Simulation summary

Crystal & Case & Method & Remark & d(Zn–N) of the new bond in the product [Å] & d(C–Al) of the new bond in the product [Å] \\
\hline
bare AlN (11$\bar{2}$0) surface & reaction Zn(C2H5)2(g) → ZnC2H5* + C2H5* (dissociative adsorption; ZnC2H5 goes to the N atom and C2H5 to the Al atom) at two bonded surface atoms (bare Al and bare N), cell area 1.07 nm² & r2SCAN+rVV10 & the path is probably at a poor site & 1.86 & 1.99 \\